{"formula": "Ac2ZnMnO6", "sg": "C2/m", "xc": "r2SCAN meta-GGA", "lattice constant a [Å]": 9.658, "b-axis lattice constant [Å]": 5.570, "cell length c [Å]": 5.615}
{"formula": "Ba9In4", "sg": "I4/m", "xc": "r2SCAN+SOC", "density of electronic states g(E) within roughly 0.4 eV on either side of the Fermi level [states/eV per atom]": 1.096}
{"formula": "HgZn₂S₂Te", "sg": "No. 156", "case": "P-on-Te substitution (P(Te)) (next to 4 Zn), 1 in 8", "xc": "mBEEF", "calculated HOMO-LUMO gap [eV]": 0.000}
{"formula": "Y₂CrFe", "sg": "No. 160", "xc": "r2SCAN meta-GGA", "density of electronic states g(E) within roughly 0.4 eV on either side of the Fermi level [states/eV per atom]": 1.045}
{"formula": "Ta2WMoP4", "sg": "P-6m2", "case": "neutral H interstitial, 32-atom cell", "xc": "r2SCAN meta-GGA", "displacement d_max of the most displaced host atom [Å]": 0.030}
{"formula": "rutile-type nickelous fluoride", "case": "Sb-on-Ni substitution (Sb(Ni)), 1 in 8", "xc": "DFT-LDA", "remark": "doubtful: the moment doesn't fit the electron count, so bands are partly filled on this k-mesh", "M_tot per cell [μ_B]": 1.625, "largest atomic spin magnetic moment [μ_B]": 1.491}
{"formula": "CsVF₃", "sg": "No. 221", "xc": "r2SCAN meta-GGA", "largest atomic spin magnetic moment [μ_B]": 2.464}
{"formula": "Au₃GaSn", "sg": "No. 11", "xc": "DFT (PBEsol)", "remark": "without LO-TO splitting", "highest-frequency Γ mode without LO–TO splitting [cm-1]": 181}
{"formula": "ScGaO₃", "sg": "No. 194", "case": "(101̄0) face, 8.6 Å film", "xc": "SevenNet-0 (machine-learned potential)", "E_surf [J/m^2]": 0.70}
{"formula": "Ti₂MoGe₂", "sg": "No. 127", "case": "(101) face, 12.3 Å film", "xc": "DFT (PBEsol)", "density of electronic states g(E) within roughly 0.2 eV on either side of the Fermi level [states/eV per atom]": 0.652}
{"formula": "CaIr₄Si₂", "sg": "No. 136", "xc": "DFT (PBEsol)", "formation energy per atom [eV atom⁻¹]": -0.66}
{"formula": "W₃MoC₂", "sg": "No. 10", "case": "neutral vacancy on the C sublattice (V(C)) (site 2 of 4), 36-atom cell, from the pure elements", "xc": "SOGGA", "remark": "doubtful: it includes the strain energy of another functional's geometry", "defect formation energy [eV]": 0.94}
{"formula": "Ru2CoNi2Al3", "sg": "R3m", "case": "neutral Co vacancy, 32-atom cell", "xc": "HSE06 hybrid DFT", "density of electronic states g(E) within roughly 0.4 eV on either side of the Fermi level [states/eV per atom]": 0.264, "spin polarisation near the Fermi level [%]": -24.87, "M_tot per cell [μ_B]": 10.37, "largest atomic spin magnetic moment [μ_B]": 2.422}
{"formula": "BaCaAs₂", "sg": "No. 187", "case": "(112̄0) face, 11.8 Å film", "xc": "r2SCAN meta-GGA", "calculated energy band gap [eV]": 0.00}
{"formula": "ScCoH₃", "sg": "No. 63", "xc": "r2SCAN meta-GGA", "remark": "doubtful: the average over energy may be far from the value at the Fermi level itself, and can even change the other way", "density of electronic states g(E) within roughly 0.4 eV on either side of the Fermi level [states/eV per atom]": 0.240}
{"formula": "Cu₂SiTe₃", "sg": "No. 44", "case": "(100) face, 4.2 Å film", "xc": "vdW-DF3-opt1", "calculated Eg^dir [eV]": 0.764}
{"formula": "Pd5Ag2Bi", "sg": "C2/m", "case": "neutral Ag-on-Pd antisite (next to 4 Ag, 2 Bi and 6 Pd), 32-atom cell", "xc": "TM", "density of electronic states g(E) within roughly 0.4 eV on either side of the Fermi level [states/eV per atom]": 0.446}
{"formula": "Co5Si", "sg": "P4/mmm", "case": "(110) surface, 5.4 Å film", "xc": "DFT (PBEsol)", "density of electronic states g(E) within roughly 0.2 eV on either side of the Fermi level [states/eV per atom]": 1.221, "spin polarisation near the Fermi level [%]": -65.50, "largest atomic spin magnetic moment [μ_B]": 1.897}
{"formula": "Zr₄NiS₈", "sg": "No. 12", "case": "(100) face, 8.4 Å film", "xc": "DFT (PBEsol)", "average nearest-neighbor distance ⟨dNN⟩ [Å]": 2.400, "separation of the film's two opposite outermost atomic planes [Å]": 7.912, "minimum interatomic distance [Å]": 2.290}
{"formula": "Hf₄CuZn", "sg": "No. 124", "xc": "HSE06 hybrid DFT", "density of electronic states g(E) within roughly 0.4 eV on either side of the Fermi level [states/eV per atom]": 0.824}
{"formula": "Ba₄Sr₂O₅N", "sg": "No. 5", "case": "close pair", "xc": "PET-OMat-S (machine-learned potential)", "remark": "doubtful: the cell, or its vacuum, may be too small for this result", "defect–defect interaction energy (negative if attractive) [eV]": -0.063}
{"formula": "Au5Zn2", "sg": "C2/c", "case": "(001) surface, 7.3 Å film", "xc": "HSE12", "remark": "doubtful", "density of electronic states g(E) within roughly 0.2 eV on either side of the Fermi level [states/eV per atom]": 0.239}
{"formula": "AuGa", "sg": "No. 194", "case": "(112̄0) face, 3.8 Å film", "xc": "r2SCAN meta-GGA", "E_surf [J/m^2]": 0.84}
{"formula": "B11 TiAu", "case": "Zr-on-Au substitution (Zr(Au)), 12.5% Zr", "xc": "PBEsol+SOC", "density of electronic states g(E) within roughly 0.4 eV on either side of the Fermi level [states/eV per atom]": 0.810}
{"formula": "YZr2Zn", "sg": "P4mm", "xc": "r2SCAN meta-GGA", "volume per atom [Å3/atom]": 23.1}
{"formula": "In3GaPAs3", "sg": "P3m1", "xc": "HSE06 hybrid DFT", "lattice constant a [Å]": 4.198, "cell length c [Å]": 13.83, "crystal density [g/cm^3]": 5.271, "average nearest-neighbor distance ⟨dNN⟩ [Å]": 2.546, "minimum interatomic distance [Å]": 2.469}
{"formula": "SiGe", "sg": "No. 91", "case": "(001) face, 9.7 Å film, hydrogen-capped", "xc": "HISS", "calculated Eg^dir [eV]": 2.166}
{"formula": "NbMo₃C₂N₂", "sg": "No. 187", "case": "neutral vacancy on the Mo sublattice (V(Mo)) (next to 3 C and 3 N), 32-atom cell, from the pure elements", "xc": "optPBE-vdW", "remark": "doubtful: it includes the strain energy of another functional's geometry", "defect formation energy [eV]": 3.41}
{"formula": "Ag8Sn3", "sg": "C2/m", "case": "(100) surface, 9.1 Å film", "xc": "HSE06 hybrid DFT", "remark": "doubtful", "density of electronic states g(E) within roughly 0.2 eV on either side of the Fermi level [states/eV per atom]": 0.299}
{"formula": "W₂Pt₃Pd", "sg": "No. 25", "case": "neutral vacancy on the W sublattice (V(W)) (next to 4 Pd, 6 Pt and 2 W), 36-atom cell", "xc": "HSE06 hybrid DFT", "density of electronic states g(E) within roughly 0.4 eV on either side of the Fermi level [states/eV per atom]": 0.422}
{"formula": "BaSrY2F10", "sg": "C2/m", "xc": "PET-MAD-S 1.6 (machine-learned potential)", "highest Γ-point phonon frequency of the simulation cell [cm-1]": 546.3}
{"formula": "MgRuO₄", "sg": "No. 14", "case": "(001) face, 10.0 Å film", "xc": "MS0", "electron work function [eV]": 5.57}